DFT results

diamond cubic Si (Fd-3m), interstitial Ru, charge 0, spin 1, about Td symmetry, nucleus: Si with 4 Si at 2.33 to 2.35 Å, 4.79 Å from the atom with the most spin, mean of 4 alike
functional: DD-PBE0 on HSE06 geometries
net spin within the atom's Voronoi cell: 0.004 electrons